DFT results

gaseous YCl2(NHtBu)⁻, doublet, anion of: (tert-butylamido)dichloroyttrium by ωB97X-D3(BJ) => Y-Cl distance (center to ligand) 2.531 Å, Y-N distance 2.154 Å, Cl-Y-Cl angle 111 degrees, Cl-Y-N angle 110 degrees